Simulation summary

Within PBEsol+D3(BJ), ordered In₀.₅Ga₀.₅Sb₀.₇₅P₀.₂₅ (R3m, No. 160) (ε_biax = +1% in the (0001) plane) (remark: doubtful: it includes the strain energy of another functional's geometry) is found to have a strain energy per atom of 12.33 meV atom⁻¹.
Within MACE-MPA-0 (machine-learned potential), ZnNi2O4 (Fd-3m) (+3.6% biaxial strain in the (111) plane, other dimensions held) is found to have a strain energy per atom of 29.90 meV atom⁻¹ and an average of the two in-plane principal stresses (tension taken as positive) of 12.43 GPa.
Within PET-OMat-S (machine-learned potential), W₂MoO₉ (Cmmm, No. 65) (ε_biax = +1% in the (010) plane) is found to have a strain energy per atom of 4.283 meV atom⁻¹ and an average of the two in-plane principal stresses (tension taken as positive) of 4.316 GPa.
Within MACE-MPA-0 (machine-learned potential), GaGeSiO6 (P2) (+1.5% biaxial strain in the (010) plane, other dimensions held) is found to have a strain energy per atom of 3.823 meV atom⁻¹ and an average of the two in-plane principal stresses (tension taken as positive) of 2.396 GPa.